We ran r2SCAN+SOC on D019 Co3Pt (P63/mmc) and found that its density of states within about 0.2 eV of the Fermi level is 0.541 states/eV per atom, its largest spin moment on one atom is 1.974 μB and its largest orbital moment on one atom, in size is 0.073 μB.
We ran PET-OMAD-S (machine-learned potential) on Zr$_{8}$Ga$_{4}$BC$_{3}$ (No. 166) and found that its volume is 16.7 Å³ per atom.
We ran DFT (PBEsol) on the Pb$_\text{Ru}$ defect in Ba$_{3}$ZrRu$_{2}$O$_{9}$ (No. 194) (on 1 of 4 sublattice sites) and found that its substitution energy is 1.77 eV.
When the Si$_\text{Ge}^{0}$ defect (site 1 of 3) in Ge$_{3}$Si$_{6}$C (No. 44) (supercell size: 50 atoms, reference: pure elements) is calculated with r2SCAN+D3(BJ)-ATM, the defect formation energy is -0.09 eV.
We ran DFT-LDA on the Mg$_\text{i}^{0}$ defect in Mg$_{2}$AgGeTe$_{4}$ (No. 121) (supercell size: 32 atoms, reference: pure elements) (remark: doubtful: it includes the strain energy of another functional's geometry) and found that its defect formation energy is -1.28 eV.
We ran DFT (r2SCAN) on the Mg$_\text{Y}^{0}$ defect in Mg$_{3}$Y$_{3}$Pt$_{2}$Cu (No. 157) (supercell size: 27 atoms, reference: pure elements) and found that its defect formation energy is 0.99 eV.
We ran DFT (PBEsol) on the (100) surface of FeCoPd2 (I4/mmm) (3.7 Å film) and found that its work function is 4.77 eV.
We ran DFT (r2SCAN) on the Cl$_\text{O}$ defect (next to 1 Ta) in Ta$_{2}$VO$_{6}$ (No. 12) (on 1 of 24 sublattice sites) and found that its largest spin moment on one atom is 2.352 μB.
When Sr$_{4}$Cd$_{2}$BiSb$_{3}$ (No. 8) is calculated with DFT (r2SCAN), the hole mass (harmonic mean over directions) is 0.220 m_e and the energy of mixing from Sr2CdSb2 and Sr2CdBi2 in the Cmc21 structure is 1.022 meV/atom.
We ran DFT-LDA on the Co$_\text{Zr}$ defect in cubic barium zirconate (on 1 of 8 sublattice sites) (remark: doubtful: it includes the strain energy of another functional's geometry) and found that its substitution energy is 9.31 eV.
When Ti$_{2}$Fe$_{3}$Sb$_{2}$ (No. 160) is calculated with MACE-MPA-0 (machine-learned potential) (remark: without LO-TO splitting), the top optical phonon is 248 cm⁻¹.
We ran mBEEF on the (10$\bar{1}$1) surface of ThCd$_{2}$ (No. 191) (film thickness 8.0 Å) (remark: doubtful: it includes the strain energy of another functional's geometry) and found that its surface energy is 0.90 J/m².
We ran hybrid DFT (HSE06) on the (101) surface of Mg$_{2}$Sc$_{2}$Ir$_{4}$B (No. 139) (film thickness 9.4 Å) and found that its density of states within about 0.2 eV of the Fermi level is 0.286 states/eV per atom.
When a freestanding sheet of monoclinic HfTaS3Se (Pm, no. 6) (1-layer) is calculated with HSE06+D3(BJ) (remark: doubtful: it includes the strain energy of another functional's geometry), the energy of formation is -1.27 eV per atom.
When Ag$_{12}$SnGeS$_{2}$O$_{16}$ (No. 119) is calculated with hybrid DFT (HSE06) (remark: doubtful: it includes the strain energy of another functional's geometry), the energy of mixing from Ag6GeSO8 and Ag6SnSO8 in the I41/amd structure is 0.545 meV/atom.
We ran HSE12s on BaPt$_{2}$Zn$_{2}$ (No. 139) and found that its density of states within about 0.2 eV of the Fermi level is 0.282 states/eV per atom.
When the O$_\text{B}$ defect (site 1 of 5) in magnesium heptaboride (No. 12) (on 1 of 56 sublattice sites) is calculated with RS-DDH, the calculated gap between filled and empty levels is 0.434 eV, the net spin moment of the cell is 1 μB and the largest spin moment on one atom is 0.100 μB.
When the Zn$_\text{Al}$ defect in Ca$_{2}$AlO$_{4}$ (No. 139) (on 1 of 5 sublattice sites) is calculated with DFT (PBEsol), the substitution energy is 6.42 eV.
We ran BEEF-vdW on a (100) film of Mn2Pt5Zn (about 8 Å thick ({110} on the underlying cubic axes), with Cr for the outermost Mn) and found that its net moment is 1.00 μB per atom.
When Sc$_{2}$PtPd (No. 225) is calculated with hybrid DFT (HSE06), the density of states within about 0.2 eV of the Fermi level is 0.489 states/eV per atom and the mean Fermi velocity is 7.514 10⁵ m/s.
When the (010) surface of SrAg$_{2}$GaSn (No. 44) (film thickness 4.5 Å) is calculated with BLYP, the work function is 2.89 eV.
We ran r2SCAN+SOC on the Pb$_\text{Sn}$ defect in Au$_{4}$In$_{2}$SnSb (No. 139) (on 1 of 4 sublattice sites) (remark: doubtful: it includes the strain energy of another functional's geometry) and found that its substitution energy is 0.23 eV.
We ran r2SCAN+SOC on the (010) surface of CaY3Bi4 (P2/c) (8.8 Å film) and found that its work function is 4.03 eV.
When the Zn$_\text{Li}$ defect in LiBa$_{2}$CuP$_{2}$ (No. 187) (on 1 of 4 sublattice sites) is calculated with DFT (r2SCAN) (remark: doubtful), the net spin moment of the cell is 0.260 μB and the largest spin moment on one atom is 0.016 μB.